compound	space group	system	method	result
SrIrZnGa	R3m	193Ir Mössbauer spectroscopy	r²SCAN	Ir quadrupole splitting 3.31 mm/s; electric field gradient V_zz at Ir 21.5 ×10²¹ V/m²; asymmetry parameter of the electric field gradient at Ir 0.00
Tl2AgCrCl6	C2/m	-	r2SCAN+SOC	orbital contribution to the Cr magnetic moment with spins oriented along [0.65 1 0.49] -0.021 μ_B; orbital contribution to the Cr magnetic moment with spins oriented along [0.01 0.15 1] -0.020 μ_B
NaCl-type LuN	-	CB electrons	HSE06+SOC	absolute Seebeck coefficient S(T = 900 K) at doping level N = 1e+18 cm⁻³ -467 uV/K; absolute Seebeck coefficient S(T = 900 K) at doping level N = 1e+19 cm⁻³ -368 uV/K; absolute Seebeck coefficient S(T = 900 K) at doping level N = 1e+20 cm⁻³ -184 uV/K
KMnBr₂F	P4/mmm	-	r2SCAN+SOC	Mn orbital moment for magnetization along the c axis 0.011 μ_B; Mn orbital moment for magnetization along the a axis 0.005 μ_B
HfO₂	Pca2₁	point defect Pd_Hf	r2SCAN with HSE06 band edges	ε(-/2-) − E_v 2.92 eV; E_c − ε(-/2-) 3.16 eV; ε(2-/3-) − E_v 3.90 eV; E_c − ε(2-/3-) 2.18 eV; ε(3-/4-) − E_v 4.31 eV; E_c − ε(3-/4-) 1.78 eV
SrPd₂SbAs	P4/nmm	-	r²SCAN	shear modulus G 20.5 GPa; Young's modulus E 57.2 GPa; universal anisotropy index A^U 0.37
Cs₅BaI₈	I4̄	-	r²SCAN	magnon bandwidth 536 meV; spin stiffness D 160 meV Å²; exchange stiffness parameter 0.09 pJ/m
ZnIrCl₆	C2	-	r2SCAN+rVV10	magnitude of the spin contribution to the iridium magnetic moment in the presence of SOC 0.14 μ_B; total spin magnetic moment with spin-orbit coupling 0.27 μB per formula unit